DFT results

With r2SCAN + SOC, we obtain for FeMn2GeC (C2/m) a μ_orb of Mn (spins ∥ [−0.06 0 1]) of 0.011 Bohr magnetons, a μ_orb of Fe (spins ∥ [−0.06 0 1]) of 0.058 Bohr magnetons, a μ_orb of Mn (spins ∥ b) of 0.011 Bohr magnetons and a μ_orb of Fe (spins ∥ b) of 0.035 Bohr magnetons.
With r2SCAN + SOC, we obtain for Ga2Fe2ScC (P4/mmm) an orbital moment μL of Fe with magnetisation parallel to [110] of 0.046 Bohr magnetons.
With r2SCAN + SOC, we obtain for VNiIr2 (P4/mmm) a Ni orbital moment for magnetization along the c axis of 0.015 Bohr magnetons, an Ir orbital moment for magnetization along the c axis of 0.035 Bohr magnetons, a V orbital moment for magnetization along the a axis of -0.010 Bohr magnetons, a Ni orbital moment for magnetization along the a axis of -0.002 Bohr magnetons and an Ir orbital moment for magnetization along the a axis of 0.044 Bohr magnetons.
With r2SCAN + SOC, we obtain for SrFe2AsN (Cmcm) a μ_orb of Fe (spins ∥ b) of 0.078 Bohr magnetons and a Fe orbital moment for magnetization along the a axis of 0.042 Bohr magnetons.
With r2SCAN + SOC, we obtain for MnAl2Te4 (I-42m) a Mn orbital moment for magnetization along the a axis of 0.030 Bohr magnetons and a μ_orb of Mn (spins ∥ [0 1 0.07]) of 0.030 Bohr magnetons.
Calculations on PtFe2Cr (I-4m2) with r2SCAN + SOC yield a Pt orbital moment for magnetization along the a axis of 0.063 Bohr magnetons.
With r2SCAN + SOC, we obtain for MnScInSe3 (Cmcm) a μ_orb of Mn (spins ∥ [−0.16 1 0]) of 0.023 Bohr magnetons and a μ_orb of Mn (spins ∥ [1 0.01 0]) of 0.021 Bohr magnetons.
With r2SCAN + SOC, we obtain for IrFe3Hf2 (P63/mmc) a Hf orbital moment for magnetization along the a axis of -0.015 Bohr magnetons.
Calculations on Rh3FeV2 (Cmmm) with r2SCAN + SOC yield a μ_orb of Fe (spins ∥ b) of 0.051 Bohr magnetons and a Fe orbital moment for magnetization along the c axis of 0.052 Bohr magnetons.
Calculations on NbMnCo2 (P4/mmm) with r2SCAN + SOC yield a Mn orbital moment for magnetization along the c axis of 0.011 Bohr magnetons and a Mn orbital moment for magnetization along the a axis of 0.013 Bohr magnetons.
Calculations on Ni2Pt2Cu3 (C2/m) with r2SCAN + SOC yield a μ_orb of Ni (spins ∥ [0.63 0 1]) of -0.002 Bohr magnetons, a μ_orb of Pt (spins ∥ [0.63 0 1]) of 0.084 Bohr magnetons and a μ_orb of Ni (spins ∥ b) of 0.019 Bohr magnetons.
Calculations on MnHfAs2 (P-6m2) with r2SCAN + SOC yield a Hf orbital moment for magnetization along the c axis of -0.009 Bohr magnetons, a Mn orbital moment for magnetization along the c axis of 0.023 Bohr magnetons, a Hf orbital moment for magnetization along the a axis of -0.012 Bohr magnetons and a Mn orbital moment for magnetization along the a axis of 0.030 Bohr magnetons.